DFT results

## gaseous SbBr, name: antimony monobromide
ωB97M-V without VV10//ωB97X-D3(BJ) results
remark: not checked against measurements
static electronic polarizability (α_xx + α_yy + α_zz)/3: 9.71 Å3

## gaseous Ta(NtBu)Cl, name: (tert-butylimido)chlorotantalum
ωB97M-V without VV10//ωB97X-D3(BJ) results
remark: not checked against measurements; spin-contaminated
static electronic polarizability (α_xx + α_yy + α_zz)/3: 20.0 Å3

## gaseous Cu(NH2)2, name: diamidocopper
ωB97M-V without VV10//ωB97X-D3(BJ) results
remark: not checked against measurements
static electronic polarizability (α_xx + α_yy + α_zz)/3: 10.6 Å3

## gaseous CHI3, name: triiodomethane
ωB97M-V without VV10//ωB97X-D3(BJ) results
remark: not checked against measurements
static electronic polarizability (α_xx + α_yy + α_zz)/3: 17.1 Å3

## gaseous NiOI, name: iodooxonickel
ωB97M-V without VV10//ωB97X-D3(BJ) results
remark: not checked against measurements
static electronic polarizability (α_xx + α_yy + α_zz)/3: 10.3 Å3

## gaseous Zr(allyl)Cl3, name: (allyl)trichlorozirconium
ωB97M-V without VV10//ωB97X-D3(BJ) results
remark: not checked against measurements
static electronic polarizability (α_xx + α_yy + α_zz)/3: 17.7 Å3

## gaseous MgH(iPr), name: hydrido(isopropyl)magnesium
ωB97M-V without VV10//ωB97X-D3(BJ) results
remark: not checked against measurements
static electronic polarizability (α_xx + α_yy + α_zz)/3: 10.6 Å3

## gaseous Pt(CO)2(NH3), name: amminedicarbonylplatinum
ωB97M-V without VV10//ωB97X-D3(BJ) results
remark: not checked against measurements
static electronic polarizability (α_xx + α_yy + α_zz)/3: 12.0 Å3

## gaseous Al(acac), name: (acetylacetonato)aluminium
ωB97M-V without VV10//ωB97X-D3(BJ) results
remark: not checked against measurements
static electronic polarizability (α_xx + α_yy + α_zz)/3: 16.9 Å3

## gaseous ReO2(OMe), name: methoxodioxorhenium
ωB97M-V without VV10//ωB97X-D3(BJ) results
remark: not checked against measurements
static electronic polarizability (α_xx + α_yy + α_zz)/3: 9.30 Å3

## gaseous TeMe, name: methyltellurium
ωB97M-V without VV10//ωB97X-D3(BJ) results
remark: not checked against measurements
static electronic polarizability (α_xx + α_yy + α_zz)/3: 8.17 Å3

## gaseous TeEt2, name: diethyltellurium
ωB97M-V without VV10//ωB97X-D3(BJ) results
remark: not checked against measurements
static electronic polarizability (α_xx + α_yy + α_zz)/3: 14.0 Å3

## gaseous GaH(OH)2, name: hydridodihydroxogallium
ωB97M-V without VV10//ωB97X-D3(BJ) results
remark: not checked against measurements
static electronic polarizability (α_xx + α_yy + α_zz)/3: 5.47 Å3

## gaseous Si(CH2SiMe3)Cl3, name: trichloro(trimethylsilylmethyl)silane
ωB97M-V without VV10//ωB97X-D3(BJ) results
remark: not checked against measurements
static electronic polarizability (α_xx + α_yy + α_zz)/3: 20.5 Å3

## gaseous SeMe(NCO), name: (isocyanato)(methyl)selenium
ωB97M-V without VV10//ωB97X-D3(BJ) results
remark: not checked against measurements
static electronic polarizability (α_xx + α_yy + α_zz)/3: 9.54 Å3

## gaseous ScOF, name: fluorooxoscandium
ωB97M-V without VV10//ωB97X-D3(BJ) results
remark: not checked against measurements
static electronic polarizability (α_xx + α_yy + α_zz)/3: 4.41 Å3

## gaseous GaMe2Ph, name: dimethyl(phenyl)gallium
ωB97M-V without VV10//ωB97X-D3(BJ) results
remark: not checked against measurements
static electronic polarizability (α_xx + α_yy + α_zz)/3: 18.5 Å3

## gaseous IrF5, name: iridium pentafluoride
ωB97M-V without VV10//ωB97X-D3(BJ) results
remark: not checked against measurements
static electronic polarizability (α_xx + α_yy + α_zz)/3: 6.96 Å3

## gaseous SnHBr, name: bromohydridotin
ωB97M-V without VV10//ωB97X-D3(BJ) results
remark: not checked against measurements
static electronic polarizability (α_xx + α_yy + α_zz)/3: 10.0 Å3

## gaseous IrOBr4, name: tetrabromooxoiridium
ωB97M-V without VV10//ωB97X-D3(BJ) results
remark: not checked against measurements
static electronic polarizability (α_xx + α_yy + α_zz)/3: 20.9 Å3

## gaseous GaCl2(OiPr), name: dichloro(isopropoxo)gallium
ωB97M-V without VV10//ωB97X-D3(BJ) results
remark: not checked against measurements
static electronic polarizability (α_xx + α_yy + α_zz)/3: 14.3 Å3

## gaseous GeCl2(thf), name: dichloro(tetrahydrofuran)germanium
ωB97M-V without VV10//ωB97X-D3(BJ) results
remark: not checked against measurements
static electronic polarizability (α_xx + α_yy + α_zz)/3: 16.7 Å3

## gaseous SiH2(CF3), name: dihydrido(trifluoromethyl)silicon
ωB97M-V without VV10//ωB97X-D3(BJ) results
remark: not checked against measurements
static electronic polarizability (α_xx + α_yy + α_zz)/3: 6.96 Å3

## gaseous InH(NH2)2, name: diamidohydridoindium
ωB97M-V without VV10//ωB97X-D3(BJ) results
remark: not checked against measurements
static electronic polarizability (α_xx + α_yy + α_zz)/3: 8.39 Å3

## gaseous SH(NEtMe), name: (ethylmethylamido)hydridosulfur
ωB97M-V without VV10//ωB97X-D3(BJ) results
remark: not checked against measurements
static electronic polarizability (α_xx + α_yy + α_zz)/3: 10.5 Å3

## gaseous Ir(hfac)(CO)2, name: dicarbonyl(hexafluoroacetylacetonato)iridium
ωB97M-V without VV10//ωB97X-D3(BJ) results
remark: not checked against measurements
static electronic polarizability (α_xx + α_yy + α_zz)/3: 21.0 Å3

## gaseous Fe(CO)2, name: dicarbonyliron
ωB97M-V without VV10//ωB97X-D3(BJ) results
remark: not checked against measurements
static electronic polarizability (α_xx + α_yy + α_zz)/3: 13.8 Å3

## gaseous PHCl, name: chlorohydridophosphorus
ωB97M-V without VV10//ωB97X-D3(BJ) results
remark: not checked against measurements
static electronic polarizability (α_xx + α_yy + α_zz)/3: 6.25 Å3

## gaseous BiCl3, name: bismuth trichloride
ωB97M-V without VV10//ωB97X-D3(BJ) results
remark: not checked against measurements
static electronic polarizability (α_xx + α_yy + α_zz)/3: 13.0 Å3

## gaseous Mg(NH2)2, name: diamidomagnesium
ωB97M-V without VV10//ωB97X-D3(BJ) results
remark: not checked against measurements
static electronic polarizability (α_xx + α_yy + α_zz)/3: 6.69 Å3

## gaseous V(NH2)2, name: diamidovanadium
ωB97M-V without VV10//ωB97X-D3(BJ) results
remark: not checked against measurements
static electronic polarizability (α_xx + α_yy + α_zz)/3: 9.49 Å3

## gaseous ZnCl(OPh), name: chloro(phenoxo)zinc
ωB97M-V without VV10//ωB97X-D3(BJ) results
remark: not checked against measurements
static electronic polarizability (α_xx + α_yy + α_zz)/3: 16.5 Å3